Calculated properties

DFT (r2SCAN) run on BaIrZn2Sn (P4/mmm) finished: tin 5s occupation number per atom = 1.6, occupied Sn 5s band centre relative to EF = -7.91 eV, tin 5p occupation number per atom = 3.4, occupied Sn 5p band centre relative to EF = -2.88 eV
r²SCAN+U run on Na3Li3Mn2(CO3)2(PO4)2 (P1) finished: oxygen 2p occupation number per atom = 5.0, centroid of the occupied O 2p PDOS (E_VBM = 0) = -4.09 eV
DFT (r2SCAN) run on tetragonal Y5CuGa4 (P4/mmm) finished: gallium 4p occupation number per atom = 2.2, occupied Ga 4p band centre relative to EF = -2.13 eV
r²SCAN+rVV10 run on RuCuSb6 (C2/m) finished: antimony 5p occupation number per atom = 3.2, occupied Sb 5p band centre relative to EF = -3.32 eV
r²SCAN+U run on monoclinic YBiFe6(BO3)8 (P2) finished: yttrium 4d occupation number per atom = 1.0, centroid of the occupied Y 4d PDOS (E_VBM = 0) = -3.53 eV, bismuth 6s occupation number per atom = 1.9, centroid of the occupied Bi 6s PDOS (E_VBM = 0) = -8.44 eV, bismuth 6p occupation number per atom = 1.2, centroid of the occupied Bi 6p PDOS (E_VBM = 0) = -4.19 eV
r²SCAN+rVV10 run on In3ThCl7 (Cm) finished: indium 5s occupation number per atom = 1.9, centroid of the occupied In 5s PDOS (E_VBM = 0) = -2.09 eV, indium 5p occupation number per atom = 0.8, thorium 6d occupation number per atom = 2.0, thorium 5f occupation number per atom = 0.6, centroid of the occupied Th 5f PDOS (E_VBM = 0) = -2.53 eV
DFT (r2SCAN) run on cubic ScRhPdBi (F-43m) finished: scandium 3d occupation number per atom = 1.7, occupied Sc 3d band centre relative to EF = -2.57 eV, rhodium 4d occupation number per atom = 8.6, occupied Rh 4d band centre relative to EF = -2.22 eV, palladium 4d occupation number per atom = 9.4, occupied Pd 4d band centre relative to EF = -3.42 eV
DFT (r2SCAN) run on TbRe2SiC (Cmcm) finished: terbium 5d occupation number per atom = 2.1, rhenium 5d occupation number per atom = 5.9, occupied Re 5d band centre relative to EF = -3.54 eV, silicon 3p occupation number per atom = 2.9, occupied Si 3p band centre relative to EF = -4.41 eV, carbon 2p occupation number per atom = 3.2
DFT (r2SCAN) run on tetragonal La2RuAu (P4/mmm) finished: lanthanum 5d occupation number per atom = 2.2, occupied La 5d band centre relative to EF = -2.44 eV, lanthanum 4f occupation number per atom = 0.2, occupied La 4f band centre relative to EF = -1.87 eV, ruthenium 4d occupation number per atom = 7.4, occupied Ru 4d band centre relative to EF = -1.91 eV
r²SCAN+rVV10 run on La2SnTe (R-3m) finished: tin 5p occupation number per atom = 3.0, occupied Sn 5p band centre relative to EF = -0.88 eV, tellurium 5s occupation number per atom = 1.6, occupied Te 5s band centre relative to EF = -11.45 eV, tellurium 5p occupation number per atom = 4.5, occupied Te 5p band centre relative to EF = -3.19 eV
r²SCAN+U run on BaNi2Sc8O15 (Cmc21) finished: barium 5p occupation number per atom = 5.9, centroid of the occupied Ba 5p PDOS (E_VBM = 0) = -11.02 eV, nickel 3d occupation number per atom = 8.2, centroid of the occupied Ni 3d PDOS (E_VBM = 0) = -2.53 eV, scandium 3d occupation number per atom = 1.2, centroid of the occupied Sc 3d PDOS (E_VBM = 0) = -2.62 eV
DFT (r2SCAN) run on triclinic NH4Ge3O4(BO4) (P-1) finished: germanium 4p occupation number per atom = 1.0, centroid of the occupied Ge 4p PDOS (E_VBM = 0) = -4.41 eV, boron 2p occupation number per atom = 1.0, centroid of the occupied B 2p PDOS (E_VBM = 0) = -4.99 eV, oxygen 2p occupation number per atom = 5.0, centroid of the occupied O 2p PDOS (E_VBM = 0) = -2.64 eV